[r2SCAN] Co4BP3 [Pm]: Co-3d N(EF) per eV per Co atom = 0.25, B-2p N(EF) per eV per B atom = 0.079, P-3p N(EF) per eV per P atom = 0.083
[r2SCAN] CuPt2Sc [P4/mmm]: Sc-3d N(EF) per eV per Sc atom = 0.092, Pt-5d N(EF) per eV per Pt atom = 0.055, Cu-3d N(EF) per eV per Cu atom = 0.088
[r2SCAN] Rh4Ni5Fe2 [C2/m]: Fe-3d N(EF) per eV per Fe atom = 0.52, Ni-3d N(EF) per eV per Ni atom = 0.79, Rh-4d N(EF) per eV per Rh atom = 0.82
[r2SCAN] CoTa2 [I4/mcm]: Ta-5d N(EF) per eV per Ta atom = 0.77, Co-3d N(EF) per eV per Co atom = 0.53
[r2SCAN] Dy3Os [Pnma]: Dy-5d N(EF) per eV per Dy atom = 0.61, Os-5d N(EF) per eV per Os atom = 0.26
[r2SCAN] Al8Ni4Zr [I4/mmm]: Zr-4d N(EF) per eV per Zr atom = 1.48, Ni-3d N(EF) per eV per Ni atom = 0.52, Al-3p N(EF) per eV per Al atom = 0.21
[r2SCAN] Zn4Ag5Cu2 [C2/m]: Cu-3d N(EF) per eV per Cu atom = 0.074, Ag-4d N(EF) per eV per Ag atom = 0.037, Zn-3d N(EF) per eV per Zn atom = 0.006
[r2SCAN] GaMn8Ta3 [P3m1]: Ta-5d N(EF) per eV per Ta atom = 0.59, Mn-3d N(EF) per eV per Mn atom = 0.53, Ga-4s N(EF) per eV per Ga atom = 0.022, Ga-4p N(EF) per eV per Ga atom = 0.12
[r2SCAN] Y4Al5Si6 [Cmc21]: Y-4d N(EF) per eV per Y atom = 0.64, Al-3p N(EF) per eV per Al atom = 0.20, Si-3p N(EF) per eV per Si atom = 0.18
[r2SCAN] CoTa4P [I422]: Ta-5d N(EF) per eV per Ta atom = 0.31, Co-3d N(EF) per eV per Co atom = 0.41, P-3p N(EF) per eV per P atom = 0.021
[r2SCAN] In5RhDy [P4/mmm]: Dy-5d N(EF) per eV per Dy atom = 0.39, Rh-4d N(EF) per eV per Rh atom = 0.33, In-5s N(EF) per eV per In atom = 0.043, In-5p N(EF) per eV per In atom = 0.20
[r2SCAN] Cu8Sr8O17 [C2/m]: Sr-4d N(EF) per eV per Sr atom = 0.009, Cu-3d N(EF) per eV per Cu atom = 0.38, O-2p N(EF) per eV per O atom = 0.18